- Sn3SSe2Te3 (P3m1, no. 156): r2SCAN+rVV10 (remark: doubtful: it relaxed to a cell whose proportions differ from the given one's by over 8%) energy of formation -0.26 eV per atom
- Ca4BiTe2Br (I4/mmm, no. 139): optB88-vdW energy of formation -1.64 eV per atom
- BaCa2Mg (P4/mmm): vdW-DF-cx energy of formation -0.01 eV per atom
- Sc4AsN3 (Pm-3m): DFT-r2SCAN energy of formation -1.56 eV per atom
- AlHfNbO6 (P-31c, no. 163): WC (remark: doubtful: it includes the strain energy of another functional's geometry) energy of formation -2.92 eV per atom
- InSbSTe2 (C2/m): r2SCAN+D4 energy of formation -0.39 eV per atom
- Sc2Ru3Ir (R-3m, no. 166): DFT-PBEsol energy of formation -0.44 eV per atom
- Rb3TeO3F3 (R3, no. 146): DFT (LDA) (remark: doubtful: it includes the strain energy of another functional's geometry) energy of formation -2.23 eV per atom
- TaMo2 (Cmmm, no. 65): mBEEF (remark: doubtful: it includes the strain energy of another functional's geometry) energy of formation -0.15 eV per atom
- Cr2InB2 (Cmmm, no. 65): DFT-PBEsol energy of formation -0.20 eV per atom
- BaAu2Sn (R-3m, no. 166): WC energy of formation -0.58 eV per atom
- Lu2AsTe (R-3m, no. 166): AM05 energy of formation -1.38 eV per atom
- Hf2OSe (P63/mmc): SCAN+rVV10 (remark: doubtful: it includes the strain energy of another functional's geometry) energy of formation -1.64 eV per atom
- Ga2S2Se (I41md): DFT-r2SCAN energy of formation -0.79 eV per atom
- W2CSi (Imm2): DFT-HSE06 energy of formation 0.31 eV per atom
- EuZn2GaSi (I4mm, no. 107): PET-OMat-S (machine-learned potential) energy of formation -0.42 eV per atom
- CsLiO2Cl (Cm, no. 8): DFT-r2SCAN energy of formation -1.27 eV per atom
- Ti2VC3 (Immm, no. 71): DFT-PBEsol energy of formation -0.80 eV per atom
- Cs3BS2O (Pm, no. 6): DFT-r2SCAN energy of formation -1.51 eV per atom
- TiTaPdAl3 (Amm2, no. 38): DFT-HSE06 energy of formation -0.56 eV per atom
- HfAu4 (I4/m, no. 87): DFT-PBEsol energy of formation -0.45 eV per atom
- MgAs2 (Pna21, no. 33): optPBE-vdW energy of formation -0.32 eV per atom
- Zr3CoNi2Si3 (P-62m, no. 189): DFT-PBEsol energy of formation -0.87 eV per atom
- Au3Zn (Cmmm, no. 65): r2SCAN+D3(BJ)-ATM+SOC (remark: doubtful: it relaxed to a cell whose proportions differ from the given one's by over 8%) energy of formation -0.10 eV per atom
- AuZn2AlTe4 (I-42m): rVV10 energy of formation -0.33 eV per atom
- In2GaAlN4 (I-4): PET-OMat-S (machine-learned potential) energy of formation -0.45 eV per atom
- AgAlSe2O8 (C2/m, no. 12): MS2 (remark: doubtful: it includes the strain energy of another functional's geometry) energy of formation -1.15 eV per atom
- HfNi5 (Cmmm, no. 65): RPA@r2SCAN energy of formation -0.25 eV per atom
- Sc4FeRu3In4 (Imm2, no. 44): DFT-r2SCAN (remark: doubtful: a missing or small moment may come from starting with too little spin, or none) energy of formation -0.38 eV per atom
- NbPt2Zn3 (P4/mmm, no. 123): r2SCAN+rVV10 energy of formation -0.43 eV per atom
- HfCuGa2 (P4/mmm, no. 123): DFT-HSE06 energy of formation -0.42 eV per atom
- PbZn3Se2Te2 (Amm2, no. 38): DFT (LDA) energy of formation -0.40 eV per atom